formula  symmetry  functional  remark  formation energy per atom [eV atom⁻¹]
LaB3O6  C2  PBE  -  -2.7
Au2Cu2SnSb  I4mm  r2SCAN  doubtful: it includes the strain energy of another functional's geometry  0.0